First-principles data

With rVV10, we obtain for In2Bi2Se5 in P-3m1 a frequency of the lowest Γ-point optical mode (negative values denote imaginary frequencies) of -42.47 cm-1. Calculations on BAl₃P₃As in Pmm2, orthorhombic with PET-OMat-S (machine-learned potential) yield a frequency of the lowest Γ-point optical mode (negative values denote imaginary frequencies) of 83.30 cm-1, a lattice thermal conductivity at 300 K, averaged over x, y and z of 22.56 W/mK and an average κL at 300 K (isotopically pure) of 22.64 W/mK. With HISS, we obtain for Hf₂Ti₂Ru in R3̄m, rhombohedral a frequency of the lowest Γ-point optical mode (negative values denote imaginary frequencies) of 126.4 cm-1. With DFT-r2SCAN, we obtain for epsilon-Fe (+1.5% shear deformation between [0001] and [11̄00]) a frequency of the lowest Γ-point optical mode (negative values denote imaginary frequencies) of 243.8 cm-1. With DFT-PBEsol, we obtain for CsKO in R3m, rhombohedral a frequency of the lowest Γ-point optical mode (negative values denote imaginary frequencies) of 83.90 cm-1. Calculations on AuIrO2 in P63/mmc with DFT-r2SCAN yield a frequency of the lowest Γ-point optical mode (negative values denote imaginary frequencies) of 34.08 cm-1. Calculations on ZrRuSe in F4̄3m, cubic with DFT-PBEsol yield a frequency of the lowest Γ-point optical mode (negative values denote imaginary frequencies) of 180.6 cm-1. Calculations on KZnP in P6₃/mmc, hexagonal with MACE-MPA-0 (machine-learned potential) yield a frequency of the lowest Γ-point optical mode (negative values denote imaginary frequencies) of 46.83 cm-1. Calculations on Cr3Si-type Nb₃Rh (+1.5% isotropic strain within the (001) plane) with PET-MAD-S 1.6 (machine-learned potential) yield a frequency of the lowest Γ-point optical mode (negative values denote imaginary frequencies) of 113.0 cm-1. With PET-OMat-S (machine-learned potential), we obtain for ZnNbCu₄ in F4̄3m, cubic a frequency of the lowest Γ-point optical mode (negative values denote imaginary frequencies) of 71.54 cm-1. Calculations on Ca₂H₂BrI in P4mm, tetragonal with r2SCAN+D3(BJ) yield a frequency of the lowest Γ-point optical mode (negative values denote imaginary frequencies) of 70.84 cm-1, a direction-averaged optical dielectric constant of 3.991, a directionally averaged long-wavelength refractive index of 1.998 and a Δn (ne − no) of -0.035. Calculations on YPd₂Al in P6₃/mmc, hexagonal (P = 9 GPa) with CHGNet 0.3.0 (machine-learned potential) yield a frequency of the lowest Γ-point optical mode (negative values denote imaginary frequencies) of 62.81 cm-1. Calculations on Cd₂Zn₃Te₅ in I4̄m2, tetragonal with DFT-PBEsol yield a frequency of the lowest Γ-point optical mode (negative values denote imaginary frequencies) of 31.99 cm-1. Calculations on CuScS2 in I-42d with DFT-r2SCAN yield a frequency of the lowest Γ-point optical mode (negative values denote imaginary frequencies) of 65.37 cm-1. Calculations on delta1-MoN with PET-OMat-S (machine-learned potential) yield a frequency of the lowest Γ-point optical mode (negative values denote imaginary frequencies) of 372.6 cm-1. With DFT-PBEsol, we obtain for hexagonal Pd₂Ge in P6̄2m, hexagonal (+3% isotropic strain within the (0001) plane) a frequency of the lowest Γ-point optical mode (negative values denote imaginary frequencies) of 65.85 cm-1.